Simulation summary

ordered KHf0.5Ti0.5S2 in P2/m by MS0 (remark: doubtful: it includes the strain energy of another functional's geometry) => energy of mixing from KHfS2 and KTiS2 in the R-3m structure -10.57 meV/atom